[DFT-PBEsol] 3C-SiC (F-43m), +3% biaxial strain in the (111) plane, other dimensions held: directionally averaged hole effective mass (harmonic mean) = 0.493 m₀; vs observed: unstrained SiC (3C, F-43m): hole mass = 0.45 m_e
[DFT (r2SCAN)] monoclinic potassium hexachlorostannate (remark: doubtful): directionally averaged hole effective mass (harmonic mean) = 3.301 m₀
[DFT-PBEsol] KBiHf2O6 (Amm2): directionally averaged hole effective mass (harmonic mean) = 1.721 m₀
[DFT-PBE] orthorhombic YNbO4 (yttrium niobate) (#65), 7.5 GPa: directionally averaged hole effective mass (harmonic mean) = 2.244 m₀